Crystal	Symmetry	System	Method	Remark	Result
TaMnCoAl	F4̄3m	external pressure of 4.5 GPa	mBJ	-	calculated VBM–CBM gap 0.61 eV
CdNiC₂O₆	R3̄	+2% isotropic strain within the (0001) plane	PBEsol+SOC	-	calculated VBM–CBM gap 1.46 eV
ordered Ti₀.₅Zr₀.₅Si	C2/m	-	optB86b-vdW	-	V/N 16.3 Å3/atom
Ba₂CaScSb₂	P4̄m2	-	HISS	without LO-TO splitting	maximum zone-center phonon frequency (no LO-TO splitting) 222 cm⁻¹
ordered In₀.₅Ga₀.₅As₀.₇₅P₀.₂₅	C2	-	HSE06	-	calculated VBM–CBM gap 1.01 eV
Pb5S2Se3	I4/mmm	+3% biaxial strain in the (001) plane	DSH+SOC	-	calculated VBM–CBM gap 0.34 eV
Ni₅Sb	Cmmm	-	HSE06	without LO-TO splitting	maximum zone-center phonon frequency (no LO-TO splitting) 269 cm⁻¹
BaMgAg₂Si	I4̄m2	-	r²SCAN	-	ρλ along the c-axis 34.04 10⁻¹⁶ Ω m²